Calculated properties

## rhombohedral bismuth iron oxide [R3c], +1% (112̄0) biaxial strain
SevenNet-l3i5 (machine-learned potential) results
elastic strain energy: 1.175 meV/atom
half-trace of the in-plane stress tensor (compression negative): 1.438 GPa

## Ga₃In₂As₄Sb [I4̄m2], +2% strain along the [100] axis, no transverse cell relaxation
PET-OMAD-S (machine-learned potential) results
elastic strain energy: 2.989 meV/atom
tension-positive uniaxial stress: 1.805 GPa

## Sc₆TeSe [Amm2], (001) plane strained biaxially by +3%, remaining dimensions unchanged
r2SCAN results
elastic strain energy: 21.44 meV/atom
half-trace of the in-plane stress tensor (compression negative): 4.649 GPa

## Cd7ZnSeTe7 [R3m], -1% biaxial strain in the (0001) plane
MACE-MPA-0 (machine-learned potential) results
elastic strain energy: 1.472 meV/atom
half-trace of the in-plane stress tensor (compression negative): -0.681 GPa

## HfOS (hafnium oxysulfide) [P2₁3], -1.5% strain applied along the [001] axis
r2SCAN results
elastic strain energy: 1.838 meV/atom
tension-positive uniaxial stress: -2.551 GPa

## VPO5 [P42/mbc], +2% uniaxial strain along [001]
WC results
elastic strain energy: 2.600 meV/atom
tension-positive uniaxial stress: 3.344 GPa

## beta-cristobalite SiO2 [I-42d], +4.5% shear strain between [100] and [001]
SG4 results
elastic strain energy: 2.416 meV/atom
τ_shear: 1.242 GPa

## Al₃Cr₄ [I4/mmm], -1.6% (001) biaxial strain
MACE-MPA-0 (machine-learned potential) results
elastic strain energy: 5.823 meV/atom
half-trace of the in-plane stress tensor (compression negative): -4.563 GPa

## ZnFe₂RuC [P4/mmm], +3.6% strain along the [001] axis, no transverse cell relaxation
MACE-MPA-0 (machine-learned potential) results
elastic strain energy: 16.79 meV/atom
tension-positive uniaxial stress: 12.26 GPa

## RhK₂CsO₂ [I4/mmm], +3% (001) biaxial strain
PET-OMat-S+D3(BJ) (machine-learned potential) results
elastic strain energy: 6.859 meV/atom
half-trace of the in-plane stress tensor (compression negative): 1.502 GPa

## SrCaMg4O6 [C2/m], +1% biaxial strain in the (001) plane
PBEsol results
elastic strain energy: 1.818 meV/atom
half-trace of the in-plane stress tensor (compression negative): 2.657 GPa

## Mg2LaTaO6 [R-3], +3% uniaxial strain along [11-20]
N12 results
elastic strain energy: 7.411 meV/atom
tension-positive uniaxial stress: 6.601 GPa

## RuGd₃O₇ [Cmcm], -1.5% (010) biaxial strain
PET-OMat-S (machine-learned potential) results
elastic strain energy: 6.074 meV/atom
half-trace of the in-plane stress tensor (compression negative): -4.921 GPa

## Ag₂ScO₄ [I4₁/a], +1.5% strain applied along the [001] axis
r2SCAN results
elastic strain energy: 1.528 meV/atom
tension-positive uniaxial stress: 2.858 GPa

## RuO4 [C2/c], +2% biaxial strain in the (001) plane, other dimensions held
LDA results
elastic strain energy: 1.790 meV/atom
half-trace of the in-plane stress tensor (compression negative): 1.003 GPa

## Zn₄Hg₃CdSe₈ [P3m1], -1.6% (101̄0) biaxial strain
Stillinger-Weber (force field) results
elastic strain energy: 4.113 meV/atom
half-trace of the in-plane stress tensor (compression negative): -1.651 GPa